Computed values

We ran harmonic transition-state theory on r2SCAN+rVV10//rev-vdW-DF2 on the reaction HI* → H* + I* on Mo(110) precovered with 1.8 CH2CHCHCH2 per nm² (1.12 nm² cell) (remark: the same calculation in rev-vdW-DF2 missed its lab check on clean surfaces' barriers; the layer has a lower arrangement that the search missed; any barrier to entering the layer is left out; the saddle is mainly another motion than the bond's breaking) and found that its log10 of the probability of reaction per impinging gas molecule at 300 °C, provided the layer does not block it is 0.0.